Calculated properties

crystal & symmetry & system & theory & remark & result \\
\hline
4H-silicon carbide & P63mc, #186 & Ti_Si–V_C center, 4H polytype, charge -1, spin 1/2, on the hexagonal site of C and the quasi-cubic site of Si, about Cs symmetry, nucleus: Si with 3 C at 1.89 to 1.92 Å, 2.75 Å from the atom with the most spin, mean of 2 alike & DFT-HSE06 & - & net unpaired spin inside the atomic Voronoi polyhedron 0.159 electrons; PAW-sphere s spin population of the atom 0.018 electrons; atomic p spin population ρp (PAW sphere) 0.054 electrons; d contribution to the site's PAW-sphere spin magnetisation 0.006 electrons \\
diamond cubic Si & Fd-3m & Be on Si's site, charge -1, spin 1/2, about C3v symmetry, nucleus: Si with 1 Be at 2.20 Å and 3 Si at 2.35 to 2.37 Å, 3.65 Å from the atom with the most spin, mean of 3 alike & PBEsol on HSE06 geometries & probably depends on the cell's size & net unpaired spin inside the atomic Voronoi polyhedron 0.020 electrons \\